DFT results

FeSi<sub>4</sub>P<sub>4</sub> (space group P1, No. 1), electron trapped by its own lattice distortion; r2SCAN meta-GGA (remark: no self-trapped carrier was found); trapping energy: 0.00 eV
AgZnPO<sub>4</sub> (silver zinc phosphate) (space group P2<sub>1</sub>/c, No. 14), electron trapped by its own lattice distortion; r2SCAN meta-GGA (remark: no self-trapped carrier was found); trapping energy: 0.00 eV
chalcopyrite SnBeAs<sub>2</sub>, electron trapped by its own lattice distortion; r2SCAN meta-GGA (remark: no self-trapped carrier was found); trapping energy: 0.00 eV
Al<sub>11</sub>O<sub>15</sub>N (space group P1, No. 1), self-trapped hole polaron; r2SCAN meta-GGA; trapping energy: 1.19 eV; level above valence band: 2.61 eV; distortion energy: 1.42 eV; hopping barrier: 0.42 eV
ordered ZnSiSb<sub>0.5</sub>As<sub>1.5</sub> (space group C2, No. 5), self-trapped hole polaron; r2SCAN meta-GGA (remark: no self-trapped carrier was found); trapping energy: 0.00 eV
Ti<sub>3</sub>GeO<sub>8</sub> (space group C222, No. 21), self-trapped hole polaron; r2SCAN meta-GGA; trapping energy: 0.54 eV; level above valence band: 1.57 eV; distortion energy: 1.03 eV; hopping barrier: 0.11 eV
half-Heusler NbRuSb (space group F-43m), self-trapped electron; r2SCAN meta-GGA (remark: no self-trapped carrier was found); trapping energy: 0.00 eV
Rb<sub>2</sub>Bi<sub>2</sub>Se<sub>3</sub>O<sub>9</sub>F<sub>2</sub> (space group Cm, No. 8), electron trapped by its own lattice distortion; r2SCAN meta-GGA; trapping energy: 1.20 eV; level below conduction band: 3.51 eV; distortion energy: 2.31 eV